{"compound": "interstitial O solute at the asymmetric 52.2° Σ75 (3 -4 0)/(2 -11 10) boundary in fcc Rh", "system": "MLIP stability rank 1/164 (rank 1 most stable), solute coverage 0.92 atoms/nm²", "method": "RPBE", "remark": "not checked against measurements", "segregation energy from its most stable site in bulk Rh (negative if bound) [eV]": -1.72}